| Compound | Space group | System | observed | Functional | Remark | ΔE<sub>f</sub> [eV atom⁻¹] |
|---|---|---|---|---|---|---|
| monoclinic ZrTiSiGe | No. 6 | 1 + 1 superlattice | - | PW91 | - | -0.74 |
| Bi2ScAlO6 | R3 | 2 + 2 superlattice | - | SevenNet-0 (machine-learned potential) | - | -2.25 |
| TaS<sub>2</sub> | - | nanosheet | - | DFT-LDA | doubtful: it includes the strain energy of another functional's geometry | -1.18 |
| Cd<sub>2</sub>PCl | - | nanosheet | - | PBE+D3(BJ) | - | -0.26 |
| monoclinic Hf<sub>3</sub>Zr<sub>3</sub>C<sub>2</sub>N<sub>2</sub> | No. 6 | 1 + 1 superlattice | - | DFT (PBEsol) | doubtful: it includes the strain energy of another functional's geometry | -1.23 |
| tetragonal AlCdC<sub>2</sub>Ni<sub>6</sub> | No. 123 | 1 + 1 superlattice | - | optB88-vdW | doubtful: it includes the strain energy of another functional's geometry | -0.14 |
| Y2Ir2MgAl | Pmma | 1 + 1 superlattice | - | r²SCAN+rVV10 | doubtful: it includes the strain energy of another functional's geometry | -0.74 |
| HgGeO3 | R-3c | - | - | MACE-MPA-0 (machine-learned potential) | - | -1.07 |
| cubic perovskite AlLaO<sub>3</sub> | - | - | La2Al2O6 (R-3c): formation enthalpy -3588 kJ/mol (298 K) | MACE-MPA-0 (machine-learned potential) | - | -3.46 |
| trigonal LiInAu<sub>2</sub>B<sub>4</sub>C<sub>4</sub> | No. 164 | 2 + 2 superlattice | - | r²SCAN+rVV10 | - | 0.22 |
| orthorhombic ZrIn | No. 62 | - | - | DFT (PBEsol) | - | -0.24 |
| orthorhombic ScTaO<sub>4</sub> | No. 65 | - | - | DFT (PBE) | - | -3.14 |
| tetragonal CsSnClIBr | No. 123 | 1 + 1 superlattice | - | PET-OMat-S (machine-learned potential) | - | -1.34 |
| Pd2Ni2SeSTe2 | P3m1 | 2 + 2 superlattice | - | PBE+D2 | doubtful: it includes the strain energy of another functional's geometry | -0.17 |
| TiS<sub>2</sub> | - | nanosheet | - | r2SCAN meta-GGA | doubtful: it includes the strain energy of another functional's geometry | -1.51 |
| GaInAsSb | R3m | - | - | DFT (PBE) | doubtful: it includes the strain energy of another functional's geometry | -0.20 |